DFT results

Task: estimate the GGA-PBEsol result for a Zn_Ag center in CuAgSrSi2 in I-4m2 (1/5 substitution).
Answer: substitution energy E_sub -0.19 eV

Q: What does PBEsol+DMFT give for Mg6MnO8 in Fm-3m?
A: The highest long-lived on-site d-electron moment in the paramagnetic (PM) phase is 2.992 μB and the largest instantaneous d-shell moment m_inst is 3.191 μB.

Task: estimate the HSE result for a Zn_Ga center in Ga2BaO4 in Ama2 (1/12 substitution) (remark: doubtful: it includes the strain energy of another functional's geometry).
Answer: substitution energy E_sub 3.89 eV

Q: What does AM05 give for a (1 1 0) slab of ZnHgSSe in P222_1 (4.1 Å thick film)?
A: The E_vac − E_CBM is 3.43 eV.